Computed values

r²SCAN run on Rb3Cr2Cl9 (space group P63/mmc), Br substituting for Cl (4-fold site), 1 in 18 finished: net spin moment of the cell = 12 μB, largest spin moment on one atom = 2.653 μB
r²SCAN run on GaAlO3 (space group R32), neutral V_Al, 40-atom simulation cell finished: net spin moment of the cell = 3 μB, largest spin moment on one atom = 0.527 μB